Formula & Space group & System & Method & Distance from O to its farthest first-shell neighbor [angstrom] & Strain along the (100) plane normal [%] \\
\hline
InGa$_3$O$_6$ & Cm & biaxially strained by +2.4% in the (100) plane & DFT-PBE & 2.182 & -3.938 \\